Computed values

At the optB86b-vdW level, TiMoSe4 in P-6m2 (+0.75% uniaxial strain along [0001]) shows a density of states within about 0.2 eV of the Fermi level of 0.227 states/eV per atom.